Simulation summary

| Crystal | Symmetry | Method | Remark | Energy of mixing ΔE_mix (reference states: NpAu2Ge2 and LaAu2Ge2, both in space group I4/mmm) [meV/atom] |
|---|---|---|---|---|
| Au4 Ge4 La1 Np1 | Cmmm | DFT (PBEsol) | doubtful: the cell and its end members may not have kept one structure | 144.9 |